zinc oxide, Cu_Zn-Li_Zn, ground-state configuration in each charge state by HSE06 (remark: not checked against measurements) → charge-state -1 relaxation volume, Fermi level pinned to the valence band edge -3.5 Å^3, relaxation volume (charge state -1, electron reservoir at the CBM) -6.0 Å^3, formation energy shift per percent of tensile biaxial (001) strain, q = -1, at E_F = E_V 25 meV/%, lowest slope of formation energy vs. tensile strain among defect orientations, uniaxial stress along [100], charge -1, Fermi level at the valence band maximum 5 meV/%, max. dE_f/dε over orientations (uniaxial stress ∥ [100], tensile ε > 0, q = -1, E_F = E_VBM) 8 meV/%
gas-phase dissociative ionization e⁻ + GeMe3(NEtMe) → GeMe2(NEtMe) + CH3⁺ + 2 e⁻ by ωB97M-V//ωB97X-D3(BJ) (remark: not checked against measurements) → 0 K thermochemical limit for the reaction 13.02 eV
gaseous ZnMe(StBu)⁺, doublet, cation of: (tert-butanethiolato)(methyl)zinc by ωB97X-D3(BJ) → zinc–carbon distance (centre to ligand) 1.920 angstrom, zinc–sulfur distance 2.299 angstrom, C–Zn–S valence angle 179 deg
free-standing InSe monolayer with an K adatom by dielectric-dependent range-separated hybrid r2SCAN → q at E_F = E_VBM + E_g/2 1 e, most positive stable charge state 1 e, q_min (stable charge states) 0.00 e
splitting of chemisorbed CH3CH(CH3)CH3 into adsorbed CH3CH(CH2)CH3 and a hydrogen adatom on Al-terminated RuAl(100) by RPBE//rev-vdW-DF2 → E_TS − E(gas-phase reactant) 1.87 eV
diamond (carbon), Cl_i center, q = +1, n_def = 1 × 10²⁰ cm⁻³, no scattering by free carriers by HSE06 (partly with r2SCAN force constants) + T-matrix and Boltzmann transport (remark: the same calculation in r2SCAN missed its lab check on dopants that give free carriers; from a small supercell, whose images affect the defect strongly) → κ_ph at 300 K for a 20 nm phonon-boundary scattering length 59.6 W/mK, κ_ph at 300 K for a 100 nm phonon-boundary scattering length 147 W/mK, κ_ph at 300 K for a 1000 nm phonon-boundary scattering length 266 W/mK
amorphous Al2O3 with 7.2 OH per nm², reaction O-H* + Ru(EtCp)2 → O-Ru(EtCp)* + EtCpH (Ru(EtCp)2 = bis(ethylcyclopentadienyl)ruthenium) at a full inhibitor layer of acetic acid (bound by AcOH + OH* → C2H3O2* + H2O; 5.4 per nm²), 1.11 nm² cell, gas at 10 Pa by transition-state theory on r2SCAN+rVV10 (remark: not checked against measurements; crowded by its periodic images; from a constrained structure, not a true saddle; one patch of a glass that a learned potential made; the reference layer relaxed to a lower form; the slab has a lower form; with estimated vibrations) → log10 of the prefactor of the reaction from the adsorbed state in s⁻¹ at 250 °C 11.9, log10 k_fwd (k_fwd in s⁻¹, adsorbed reactant) at 250 °C -48.1
Si(001)-2×1 with adsorbed H on all spectator sites, band of the Si-H stretch of SiH bonded to three Si (one mode per cell) at the reacting site after the step Si2H6(g) → Si2H5* + H* (at the two atoms of one dimer (bare Si and bare Si)), supercell cross-section 2.4 nm² by r2SCAN+rVV10 (remark: the product may have lower forms) → harmonic frequency 2154 cm-1, fundamental frequency in the Morse oscillator model 2074 cm-1, harmonic wavenumber ν̃ of the deuterated analogue (D instead of H) 1549 cm-1
YAG (YAG) in Ia-3d, Cl_O center, using elemental reference phases for the atomic chemical potentials by r2SCAN with HSE06 band edges (remark: not converged with the cell's size; not checked against measurements) → E_form (E_F at midgap) 3.84 eV, lowest-formation-energy charge state at midgap 1 e
an O vacancy in amorphous InGaZnO4 (cooled at 270 K/ps), 168-atom sample no. 8 by HISS + transition-state theory with r2SCAN prefactors (remark: a learned potential made the glass; not checked against measurements; corrected for the glass's own relaxation) → log D (base 10, D in cm²/s) for the +2 charge state at 100 °C -19.1, log D (base 10, D in cm²/s) for the +2 charge state at 200 °C -15.5, log D (base 10, D in cm²/s) for the +2 charge state at 300 °C -13.1, log D (base 10, D in cm²/s) for the +2 charge state at 400 °C -11.5
H-passivated Si0.5Ge0.5(001)-2×1, except at the reaction site, pseudomorphic to Si with −2.0% in-plane strain, reaction SiHCl3(g) → SiHCl2* + Cl* (dissociative adsorption) at the two atoms of one dimer (bare Si and bare Si), periodic surface cell, 2.36 nm² by HSE06-D3(BJ)//r2SCAN+rVV10 (remark: r2SCAN+rVV10 missed its lab check on barriers; one random arrangement of the alloy) → activation barrier from the adsorbed state 0.24 eV, apparent barrier referenced to separated reactants -0.36 eV, activation energy of the reverse reaction 2.28 eV, effective energy barrier (largest climb from any state to any later state on the path) 0.24 eV
polar o-ZrO2 with 9.38% of the cations replaced by Ge, fully relaxed, single Zr29Ge3O64 SQS by r2SCAN (remark: not checked against measurements; the polar phase is strongly distorted; uncertain, as one strain is very soft) → bulk modulus K (VRH) 178 GPa, G_VRH 66 GPa
gas-phase dissociative electron attachment e⁻ + SiMe2(nBu) → SiMe(nBu) + CH3⁻ by CCSD(T)//ωB97X-D3(BJ) (remark: not checked against measurements) → 0 K thermochemical limit for the reaction 2.63 eV
the gas-phase ion-pair formation e⁻ + HiPr-amd → (CH3)2CHNHC(CH3)NC(CH3)2⁺ + H⁻ + e⁻, parent molecule: N,N'-diisopropylacetamidine by r2SCAN-D4//ωB97X-D3(BJ) (remark: not checked against measurements) → 0 K thermochemical limit for the reaction 7.64 eV
amorphous In-Ga-Zn oxide (In:Ga:Zn = 1:3:2), O atom (bonded to 3 In and 1 Zn at 1.97 to 2.26 Å), defect-free, quenched sample 4 by HSE06 on r2SCAN geometries (remark: such values missed their lab check; a learned potential made the glass) → ¹⁷O QCC (C_Q) 2.61 MHz
Al3Ni in Pnma, randomly placed Ni vacancies, concentration 25% on the nickel sublattice, 6.2 per 100 sites overall, frozen ions, orientationally averaged by r2SCAN + Kubo-Greenwood on PBEsol geometries (remark: not checked against measurements) → ρ_0 34.4 micro-ohm cm, residual electrical resistivity normalized by defect concentration 5.5 μΩ cm per % of sites
strontium–indium neutral-atom pair in isolation, spin-polarized (unrestricted), lowest state found by scalar-relativistic r2SCAN → expectation value of S² at a separation of 0.7 Å 3.77, expectation value of S² at a separation of 0.8 Å 0.77, expectation value of S² at a separation of 0.9 Å 0.76, expectation value of S² at a separation of 1 Å 0.76, expectation value of S² at a separation of 1.1 Å 0.76, expectation value of S² at a separation of 1.2 Å 0.76
the reaction CHCHC* → CCHC* + H* on Rh(111) precovered with 4.0 C per nm², 1.01 nm² cell by rev-vdW-DF2 (remark: this method missed its lab check on clean surfaces' barriers; the layer rearranges into a higher form than its reference, and a lower one may exist) → activation energy from the adsorbed reactant 0.76 eV, reverse E_a relative to isolated adsorbed products 0.47 eV, transition-state destabilisation relative to the clean surface, both energies referenced to the gas (positive = less stable) 0.63 eV
CH3OH* → CH2OH* + H* on N/Ti-terminated TiN(100) by r2SCAN+rVV10//rev-vdW-DF2 (remark: not checked against measurements) → reaction energy with each species adsorbed separately 0.78 eV
aqueous conversion of [HfCl5(H2O)]⁻ (octahedral, singlet) to [HfCl5(H2O)2]⁻ (pentagonal bipyramidal, singlet), H₂O(l) used to balance the equation by PBE0-D3(BJ)/SMD//B3LYP-D4 with no outer waters (remark: not checked against measurements) → standard Gibbs free energy change at 25 °C 28.8 kJ/mol
gas-phase dissociative ionization e⁻ + InMe3(py) → InMe2(py) + CH3⁺ + 2 e⁻, py: pyridine by PBE0-D3(BJ)//ωB97X-D3(BJ) (remark: not checked against measurements) → 0 K thermochemical limit for the reaction 12.70 eV
reaction TiCl4* + Si* → TiCl3* + SiCl* on Si-terminated TiSi(210) (axes b < c < a) by harmonic transition-state theory on rev-vdW-DF2 (remark: this method missed its lab check on barriers) → log10 of the site-normalized backward rate constant in s⁻¹ at unit coverages, 300 °C 5.7
Ir(111)-(2×2) with 0.25 ML of O in fcc sites, C atom (bonded to 3 H and C; 2.7 Å above the adsorbate-free surface's top heavy atom) of intact adsorbed Ru(EtCp)2, coverage 0.98 × 10¹⁴ cm⁻² by PBEsol ΔSCF on r2SCAN+rVV10 geometries (remark: its lab check passed, but had no case like this; partly dissociated, with a bond stretched by over 18%; the hole is probably overscreened in this small cell) → C 1s XPS peak position on a Fermi-referenced binding-energy scale calibrated with one measured line 284.56 eV
oxygen vacancy defect in an amorphous HfO2 capacitor with top and bottom Ru(0001) electrodes, in the a-HfO2 dielectric, 9.3 Å from the terminating plane of the electrode at interface 1, first shell of 3 Hf, density per area 10.5×10¹³ cm⁻² by HSE06 (remark: one site in one model; includes a wider rearrangement of the stack; a lone defect's would differ; run without spin; not checked against measurements) → E^f at E_F of the metal electrode, vs. O2 molecules 3.08 eV, gettering energy of this site's O into interior interstitial sites of the electrode (negative = favorable) 4.15 eV, energy to move O from this site to the nearer interface (negative if favorable) -0.41 eV